Simulation summary

Task: estimate the TM result for Y replacing La (YLa) (15-fold site) in La<sub>3</sub>AlO in Cmcm (1/18 substitution) (remark: doubtful: it includes the strain energy of another functional's geometry).
Answer: energy of substitution -0.22 eV

Q: What does PET-MAD-S 1.6+D3(BJ) (machine-learned potential) give for Hg replacing Zn (HgZn) (site 1 of 2) in Sr<sub>2</sub>Zn<sub>2</sub>As<sub>3</sub> in C2/m (1/12 substitution)?
A: The energy of substitution is 0.84 eV.

Task: estimate the rev-vdW-DF2 result for Cd substituting for Ga (site 2 of 3) in Ba2Au3Ga4Ge in C222 (1 in 12) (remark: doubtful: it includes the strain energy of another functional's geometry).
Answer: energy of substitution 0.30 eV

Q: What does MACE-MPA-0 (machine-learned potential) give for Mg replacing Ag (MgAg) (5-fold site) in La<sub>2</sub>Ag<sub>3</sub>InAl<sub>4</sub> in P-4m2 (1/12 substitution)?
A: The energy of substitution is 0.81 eV.

Q: What does HSE06 give for Ag replacing Pd (AgPd) in LaPd<sub>2</sub>F<sub>8</sub> in C2/m (1/6 substitution)?
A: The energy of substitution is 1.41 eV.

Q: What does HSE06 give for Ga replacing Al (GaAl) (next to 11 Mo and 1 Nb) in NbMo<sub>11</sub>Al<sub>4</sub> in Amm2 (1/8 substitution)?
A: The energy of substitution is 0.23 eV.

Task: estimate the r2SCAN result for Cl replacing S (ClS) (site 2 of 6) in AgP<sub>2</sub>BiS<sub>6</sub> in P-1 (1/24 substitution).
Answer: energy of substitution 0.73 eV

Q: What does PET-OMat-S (machine-learned potential) give for Zn replacing Cu (ZnCu) (site 2 of 4) in Y<sub>3</sub>Cu<sub>8</sub>Ga in Cm (1/24 substitution)?
A: The energy of substitution is -0.22 eV.

Q: What does PBEsol+D3(BJ) give for P replacing As (PAs) (next to 2 Al and 2 B) in AlBAs<sub>2</sub> in P-4m2 (1/16 substitution) (remark: doubtful: it includes the strain energy of another functional's geometry)?
A: The energy of substitution is -0.42 eV.

Q: What does r2SCAN give for Ru replacing Ir (RuIr) in Ir<sub>2</sub>CuZn<sub>5</sub> in I4/mmm (1/8 substitution)?
A: The energy of substitution is 0.32 eV.

Task: estimate the r2SCAN+SOC result for Sn replacing Hf (SnHf) (4-fold site) in Hf<sub>3</sub>Ge<sub>2</sub> in P4/mbm (1/18 substitution) (remark: doubtful: it includes the strain energy of another functional's geometry).
Answer: energy of substitution 2.04 eV

Task: estimate the HSE06 result for N substituting for O in KCdCO3F in P-6c2 (1 in 18) (remark: doubtful: it includes the strain energy of another functional's geometry).
Answer: energy of substitution 4.55 eV

Task: estimate the PBEsol result for Bi replacing Ga (BiGa) in D03 Fe<sub>3</sub>Ga (1/8 substitution).
Answer: energy of substitution 2.40 eV

Q: What does PET-OMat-S (machine-learned potential) give for Bi replacing Se (BiSe) in TlAuSe in C2/m (1/12 substitution) (remark: doubtful: it relaxed to a cell whose proportions differ from the given one's by over 8%)?
A: The energy of substitution is 1.28 eV.

Task: estimate the LDA result for P replacing O (PO) (next to 2 Cu) in Ca<sub>2</sub>CuO<sub>3</sub> in Immm (1/15 substitution) (remark: doubtful: it includes the strain energy of another functional's geometry).
Answer: energy of substitution 7.10 eV

Task: estimate the r2SCAN result for Pt replacing Rh (PtRh) (site 2 of 2) in RhSi<sub>3</sub>As<sub>2</sub> in P1 (1/6 substitution).
Answer: energy of substitution 0.26 eV

Task: estimate the PBEsol result for Gd replacing Ti (GdTi) in Ti<sub>2</sub>C in I4<sub>1</sub>/amd (1/16 substitution).
Answer: energy of substitution 1.77 eV

Task: estimate the PBEsol result for Cs replacing Rb (CsRb) (10-fold site) in Rb<sub>5</sub>CoTeO<sub>2</sub> in P4/mmm (1/20 substitution).
Answer: energy of substitution -0.04 eV

Task: estimate the mBEEF result for Y substituting for Ta (site 1 of 2) in 6R-TaSe2 in R3m (1 in 8) (remark: doubtful: it includes the strain energy of another functional's geometry).
Answer: energy of substitution -1.81 eV

Task: estimate the HSE06 result for vanadium replacing Cr in HfNbCr<sub>4</sub> in F-43m (1/16 substitution).
Answer: energy of substitution -1.39 eV

Q: What does PET-MAD-S 1.6 (machine-learned potential) give for As replacing Ge (AsGe) (site 4 of 12) in Ge<sub>3</sub>Si in R3m (1/36 substitution)?
A: The energy of substitution is 0.39 eV.

Task: estimate the PBEsol result for Cd replacing Al (CdAl) in Ti<sub>3</sub>Cu<sub>4</sub>Al<sub>2</sub> in P-3m1 (1/8 substitution).
Answer: energy of substitution 0.96 eV

Q: What does PBEsol give for B replacing C (BC) in BaCF in C2/m (1/8 substitution) (remark: doubtful: the cell isn't fully relaxed)?
A: The energy of substitution is 2.28 eV.

Task: estimate the PBEsol result for Cu substituting for Pd in Co3Pt2Pd2Ni in P-4m2 (1 in 8).
Answer: energy of substitution 0.16 eV